DFT results

gaseous Re(NMe2), name: (dimethylamido)rhenium by ωB97M-V//ωB97X-D3(BJ) → Re 5d share of the extra electron's orbital in the relaxed anion 33 %, Re 6s share of the extra electron's orbital in the relaxed anion 21 %, N 2p share of the extra electron's orbital in the relaxed anion 12 %, N 2s share of the extra electron's orbital in the relaxed anion 6 %, share of the extra electron's orbital in the relaxed anion that lies outside the free atoms' occupied shells 25 %, root-mean-square radius of the extra electron's orbital in the relaxed anion 2.1 Å